Computed values

Q: What does optB88-vdW//rev-vdW-DF2 give for NiHCl(ads) → NiCl(ads) + H(ads) on the Ni(111) surface (remark: this method puts whole depositions too far uphill)?
A: The ΔE of reaction with adsorbates at infinite separation is 0.16 eV.

Q: What does optB88-vdW//rev-vdW-DF2 give for *CO2 → *CO + *O on Al3Ta(110) (Al-terminated) (remark: not checked against measurements)?
A: The ΔE of reaction with adsorbates at infinite separation is -0.84 eV.

Task: estimate the r²SCAN+rVV10//rev-vdW-DF2 result for the surface reaction NH2CH2CH2N_ads → NHCH2CH2N_ads + H_ads on NiAl(110), Al/Ni termination (remark: not checked against measurements).
Answer: ΔE of reaction with adsorbates at infinite separation -0.02 eV

Task: estimate the rev-vdW-DF2 result for the reaction Pt(acac)* → Pt* + acac* on Pt(111) (acac: acetylacetonate) (remark: this method puts whole depositions too far uphill).
Answer: ΔE of reaction with adsorbates at infinite separation 0.57 eV

Q: What does optB88-vdW//r²SCAN+rVV10 give for the reaction SiH3(NiPr2) → SiH2(NiPr2)* + H* (SiH3(NiPr2) = (diisopropylamino)silane) at a full inhibitor layer of aniline (bound by aniline → C6H6N* + ½ H2; 2.6 per nm²) on clean molybdenum (110) surface (1.54 nm² surface unit cell) (remark: not checked against measurements; a product has no bond to the surface, and might desorb; other bonds change too)?
A: The ΔE_rxn (separated reactants → adsorbed products) is -1.21 eV.

Q: What does RPBE//r²SCAN+rVV10 give for the reaction Zr(NMe2)4 → Zr(NMe2)3* + NMe2* (Zr(NMe2)4 = tetrakis(dimethylamido)zirconium) on clean ruthenium (0001) surface (1.01 nm² surface unit cell) (remark: not checked against measurements)?
A: The ΔE_rxn (separated reactants → adsorbed products) is 0.25 eV.

Task: estimate the r²SCAN+rVV10 result for the reaction O-H* + HfCp2Cl2 → O-Hf(C5H5)Cl2* + CpH (HfCp2Cl2 = dichlorobis(cyclopentadienyl)hafnium) on TiN(111), with a full layer of O in the places of the next N, and H on one O in three (0.93 nm² cell) (remark: not checked against measurements).
Answer: ΔE_rxn (separated reactants → adsorbed products) -1.32 eV, net reaction energy with reactants and products at infinite separation -0.89 eV and desorption energy E_des of the gas-phase product 0.44 eV

Q: What does RPBE//rev-vdW-DF2 give for *CHCHNH → *CHCHN + *H on NiSi2(111) (Si-terminated) (remark: not checked against measurements)?
A: The ΔE of reaction with adsorbates at infinite separation is 0.73 eV.

Q: What does r²SCAN+rVV10//rev-vdW-DF2 give for the surface reaction SiCl2I_ads → SiClI_ads + Cl_ads on NiSi(111), Ni/Si termination (remark: not checked against measurements; the surface itself rearranges; a bond is so stretched that an adsorbate may be little more than its pieces)?
A: The ΔE of reaction with adsorbates at infinite separation is -0.97 eV.

Task: estimate the rev-vdW-DF2 on r²SCAN+rVV10 geometries result for the reaction Si-Si + H2O → Si-OH + H-Si of one molecule with one Si-Si bond in a-SiO_x with x = 1.75 (simulation cell: Si40O70) (average of 3 typical bonds) (remark: the same calculation in r2SCAN+rVV10 missed its lab check on reaction energies; the glass is a bond-switching model; many such bonds gave no path).
Answer: net reaction energy E_rxn (reference: molecule in vacuum and empty glass matrix, negative values favorable) -0.10 eV

Task: estimate the r²SCAN+rVV10//rev-vdW-DF2 result for cleavage of the bond between Ti and the CH3CH(CH2)CH3 ligand in Ti(CH3CH(CH2)CH3)F3* giving TiF3* and CH3CH(CH2)CH3* on Al-terminated γ-TiAl(110) (remark: this method puts whole depositions too far uphill; the energy of spin polarization is rev-vdW-DF2's; the slab's lower magnetic state isn't used).
Answer: ΔE of reaction with adsorbates at infinite separation 0.86 eV

Task: estimate the optB88-vdW//rev-vdW-DF2 result for the dissociation of adsorbed CHNH into adsorbed CH and NH on the Si-terminated (112) surface of tetragonal WSi2 (remark: not checked against measurements; the surface itself rearranges).
Answer: ΔE of reaction with adsorbates at infinite separation -1.22 eV

Q: What does RPBE//rev-vdW-DF2 give for the reaction TiCpCl3* + H* → TiCpCl2* + HCl* on Si-terminated C54-TiSi2(111) (remark: this method puts whole depositions too far uphill)?
A: The ΔE of reaction with adsorbates at infinite separation is 1.03 eV.

Task: estimate the optB88-vdW//r²SCAN+rVV10 result for the reaction N-H* + MoO2Cl2 → N-MoO2Cl* + HCl at a full inhibitor layer of hexafluoroacetylacetone (enol) (bound by Hhfac + NH2* → C5HO2F6* + NH3; 1.7 per nm²), less one molecule per cell, on amorphous Si3N4 surface with 4.3 NH2 nm⁻² and 4.3 NH nm⁻² (1.16 nm² surface unit cell) (remark: not checked against measurements; its edge-sharing tetrahedra may be unusually reactive; one patch of a glass that a learned potential made; the slab has a lower form).
Answer: net reaction energy with reactants and products at infinite separation -0.24 eV

Q: What does RPBE//rev-vdW-DF2 give for the elementary step SiI4* → SiI3* + I* on the Si-terminated (210) surface of TiSi (cell with b < c < a) (remark: not checked against measurements; an adsorbate has partly split)?
A: The ΔE of reaction with adsorbates at infinite separation is -0.52 eV.

Task: estimate the optB88-vdW//r²SCAN+rVV10 result for the reaction [C2H5O]* + HfCl4 → Cl* + [C2H5O]HfCl3 at a full inhibitor layer of ethanol (bound by EtOH + OH* → C2H5O* + H2O; 4.7 per nm²) on a-Ta2O5 with a surface OH coverage of 4.7 per nm² (1.27 nm² surface unit cell) (remark: not checked against measurements; one patch of a glass that a learned potential made; the slab has a lower form).
Answer: net reaction energy with reactants and products at infinite separation 0.08 eV

Q: What does r²SCAN+rVV10//rev-vdW-DF2 give for the transfer of one fluorine atom from adsorbed CH3F to the Mo/N-terminated β-Mo2N(001) surface to leave adsorbed CH3 (remark: not checked against measurements)?
A: The ΔE of reaction with adsorbates at infinite separation is -2.06 eV.

Task: estimate the optB88-vdW//rev-vdW-DF2 result for *HCHO → *HCO + *H on RuAl(100) (Al-terminated) (remark: not checked against measurements).
Answer: ΔE of reaction with adsorbates at infinite separation 0.51 eV

Q: What does r²SCAN+rVV10//rev-vdW-DF2 give for CH2CH(CH2)OH(ads) → CH2C(CH2)OH(ads) + H(ads) on the Ir(111) surface (remark: not checked against measurements)?
A: The ΔE of reaction with adsorbates at infinite separation is -0.24 eV.

Task: estimate the RPBE//rev-vdW-DF2 result for the elementary step Co(PF3)3* + * → Co(PF3)2* + PF3* on Si-terminated CoSi2(111) (remark: this method puts whole depositions too far uphill).
Answer: ΔE of reaction with adsorbates at infinite separation -1.08 eV

Q: What does RPBE//r²SCAN+rVV10 give for the reaction SiH2Cl* → SiHCl* + H* (decomposition of an adsorbed fragment; the group's H moves to a surface Si atom that is three or more bonds from its site, and its Si atom bonds to a surface Si atom that is two bonds from its site) at the two atoms of one dimer (Ge-SiH2Cl and Ge-Cl) on clean Si(001)-(2×1) apart from the reaction site (surface cell area 2.36 nm²) (remark: not checked against measurements; other bonds change too)?
A: The reaction energy (ΔE_rxn) is -0.68 eV.

Task: estimate the PBE0-D3(BJ) on r²SCAN+rVV10 geometries result for the reaction Ga-O + H2O → Ga-OH + H-O of one molecule with one Ga-O bond in amorphous Ga2O3 (at one 1.82 Å bond picked as typical, with the attacked Ga bonded to 4 O, and the leaving O to 3 Ga at angles of 119° and 133° to the bond) (remark: the same calculation in r2SCAN+rVV10 missed its lab check on reaction energies; a learned potential made the glass; other bonds change too; the search is unsure in glasses with a metal; the attacked bond doesn't fully break).
Answer: net reaction energy E_rxn (reference: molecule in vacuum and empty glass matrix, negative values favorable) -0.15 eV

Q: What does optB88-vdW//rev-vdW-DF2 give for the surface step AlH2(CH3CH(CH3)O)* → AlH(CH3CH(CH3)O)* + H* on the Al-terminated Al3Ti(110) surface (remark: this method puts whole depositions too far uphill)?
A: The ΔE of reaction with adsorbates at infinite separation is 0.07 eV.

Q: What does RPBE//r²SCAN+rVV10 give for the reaction O-GaMe2* + NH2 → O-GaMe(CH2)* + NH3 (hydrogen abstraction by a radical; following O-H* + GaMe3 → O-GaMe2* + CH4; the grafted Ga is bonded to one O and one OH of the surface) on (101)-oriented alpha-cristobalite SiO2 with a silanol number of 4.9 OH/nm2 (all single silanols) (1.63 nm² surface cell) (remark: not checked against measurements)?
A: The reaction energy after byproduct desorption, relative to the separated reactants is -0.32 eV, the ΔE_rxn from separated reactants to products still adsorbed on the surface is -0.69 eV and the desorption energy of the gaseous byproduct is 0.37 eV.

Task: estimate the HSE06-D3(BJ)//r²SCAN+rVV10 result for the reaction SiHCl(g) + H* → SiH2Cl* (insertion in a surface bond) at a surface Si atom that is rebonded to a step on H-passivated Si(001)-(2×1) with rebonded SB step edges (surface cell area 4.73 nm²) (remark: not checked against measurements; other bonds change too; the product isn't quite the equation's).
Answer: energy of the product relative to the separated reactants -1.01 eV

Task: estimate the optB88-vdW//rev-vdW-DF2 result for the reaction Al(CH2CHCH2)I* → Al(CH2CHCH2)* + I* on Al/Ir-terminated IrAl(110) (remark: this method puts whole depositions too far uphill).
Answer: ΔE of reaction with adsorbates at infinite separation 0.07 eV

Q: What does optB88-vdW//rev-vdW-DF2 give for the reaction Zn(hfac)* → Zn* + hfac* on Rh(111) (hfac: hexafluoroacetylacetonate) (remark: this method puts whole depositions too far uphill)?
A: The ΔE of reaction with adsorbates at infinite separation is 0.08 eV.

Task: estimate the rev-vdW-DF2//r²SCAN+rVV10 result for the reaction WF6 → WF5* + F* at a full inhibitor layer of acetic acid (bound by AcOH + OH* → C2H3O2* + H2O; 5.4 per nm²) on a-Al2O3 with a surface OH coverage of 7.2 per nm² (1.11 nm² surface unit cell) (remark: not checked against measurements; one patch of a glass that a learned potential made; other bonds change too; the reference layer relaxed to a lower form; the slab has a lower form).
Answer: ΔE_rxn (separated reactants → adsorbed products) 0.47 eV

Task: estimate the r²SCAN+rVV10 result for the etch step *Re + *Br → ReBr(g) (the Re is an adatom, and takes Br from the terrace) on Re(0001) with 1.0 Br per nm² on its terrace (1.05 nm² cell) (remark: not checked against measurements).
Answer: E_rxn to the adsorbed product state 0.38 eV and reaction energy to the adsorbed product in its most stable configuration found -0.05 eV

Task: estimate the RPBE//rev-vdW-DF2 result for HCl* dissociation to Cl* and H* on the Si-terminated TaSi2(10-12) surface (remark: not checked against measurements).
Answer: ΔE of reaction with adsorbates at infinite separation -1.14 eV

Q: What does ωB97M-V//r²SCAN+rVV10 give for the reaction BH3(g) + H* → BH2* + H2(g) (exchange with a surface group; the two bonds swap partners) at a surface Ge atom on hydrogen-covered germanium (110) surface (surface cell area 1.36 nm²) (remark: not checked against measurements)?
A: The net reaction energy including product desorption, from separated reactants to separated products is 0.29 eV.

Q: What does rev-vdW-DF2//r²SCAN+rVV10 give for the ligand transfer F* + BCl3 → Cl* + BFCl2, which hands Cl to a top Al atom (originally bonded to 6 F; already with 1 Cl in place of as many F) on α-AlF3(01-12) at its sixfold site (1.92 nm² cell) (remark: not checked against measurements; the ligand ends on another atom)?
A: The reaction energy ΔE = E(separated products) − E(separated reactants) is -0.21 eV.